Q: What does HSE03 give for a (100)-oriented surface of calcium gold copper germanide CaAuCuGe2 (#119) (d_slab = 8.5 Å)?
A: The work function is 4.15 eV.

Q: What does GGA-PBEsol give for a (10-10)-oriented surface of titanium platinum telluride Ti6PtTe2 (#189) (d_slab = 12.5 Å)?
A: The work function is 3.81 eV.